[r2SCAN meta-GGA] BaIr2Zn3 (No. 191): modulus of rigidity = 40.3 GPa, elastic modulus (E) = 107 GPa
[r2SCAN+rVV10] Ba2HfSnO6 (No. 225): modulus of rigidity = 106 GPa, elastic modulus (E) = 264 GPa
[DFT (PBEsol)] KHf2TiN4 (Pm): modulus of rigidity = 102 GPa, elastic modulus (E) = 254 GPa
[r2SCAN meta-GGA] Ca3MgZrO6 (No. 167): modulus of rigidity = 46 GPa, elastic modulus (E) = 119 GPa
[r2SCAN+U] RbNiIO6 (No. 149): modulus of rigidity = 31 GPa, elastic modulus (E) = 80 GPa
[r2SCAN+rVV10] Sr2LaO3 (I4/mmm): modulus of rigidity = 62 GPa, elastic modulus (E) = 158 GPa
[r2SCAN+rVV10] CoCuZn2Sb2 (I-42d): modulus of rigidity = 37 GPa, elastic modulus (E) = 99 GPa
[r2SCAN meta-GGA] CdMoTeO6 (P-421m): modulus of rigidity = 21 GPa, elastic modulus (E) = 57 GPa
[r2SCAN meta-GGA] Ba2Pd (No. 164): modulus of rigidity = 6 GPa, elastic modulus (E) = 15 GPa
[r2SCAN meta-GGA] ScTaAl2 (No. 139): modulus of rigidity = 71 GPa, elastic modulus (E) = 178 GPa
[r2SCAN+rVV10] Rb2BaCr2O8 (R-3m): modulus of rigidity = 20 GPa, elastic modulus (E) = 53 GPa
[r2SCAN+U+rVV10] Ni(NO3)2 (No. 154): modulus of rigidity = 3 GPa, elastic modulus (E) = 7 GPa